formula  system  method  remark  result
Si dangling bond with three N back-bonds and added SH near the Si3N4 interface on the polar faces of GaN  1.0 Å into amorphous Si3N4 from interface 2 (N face, (000-1), of GaN)  HISS  one site in one model; a metastable level in HSE06; a lower structure may be missing; the passivant also bonds to other atoms; the passivant doesn't stay bonded at the defect; the defect moves or rebonds away from this site; the same calculation in HSE06 missed its lab check  ε(+4/+3) − E_VBM, GaN 1.69 eV
Ga-site vacancy close to the SiO2/GaN(1-100) interface  0.6 Å into GaN from interface no. 2, site having 3 N and 1 O atoms as bonding partners  HISS  one site in one model; includes a wider rearrangement of the stack; the carrier is trapped on other atoms nearby; not converged with the cell's size; the same calculation in HSE06 missed its lab check  ε(+3/+1) − E_VBM, GaN 1.21 eV; ε(+1/0) − E_VBM, GaN 2.54 eV
N substituting for O near the interface of Al2SiO5 on GaN(0001)  0.8 Å into amorphous Al2SiO5 from interface 1, Ga face (0001) of GaN against Al2SiO5, site bonded to 2 Al + 1 Ga  HSE06  one site in one model; not converged with the cell's size; this method missed its lab check  ε(+2/0) − E_VBM, GaN 1.26 eV; (+2/0) charge transition level below the CBM of GaN 1.95 eV; (+2/0) charge transition level above the a-Al2SiO5 VBM 2.05 eV; (+2/0) charge transition level below the CBM of amorphous Al2SiO5 3.66 eV
F substituting for N near the interface of Al2O3 on GaN(0001)  depth 4.7 Å in the GaN, Ga-polar (0001) face against Al2O3, interface 1  TASK  one site in one model; a metastable level in HSE06; the same calculation in HSE06 missed its lab check  ε(+2/+1) − E_VBM, GaN 2.58 eV; ε(+1/0) − E_VBM, GaN 2.11 eV
Ga vacancy (V_Ga) near the heterojunction of pseudomorphic Al0.25Ga0.75N with GaN(0001)  in GaN, 1.0 Å from interface 1 (GaN (0001), Ga face, against Al0.25Ga0.75N), 4 N neighbours  HSE06  one site in one model; the defect moves or rebonds away from this site; this method missed its lab check  ε(+3/0) − E_VBM, GaN 0.83 eV; (+3/0) charge transition level below the CBM of GaN 2.38 eV; ε(+3/0) − E_VBM, Al0.25Ga0.75N 1.06 eV; (+3/0) charge transition level below the CBM of Al0.25Ga0.75N 2.66 eV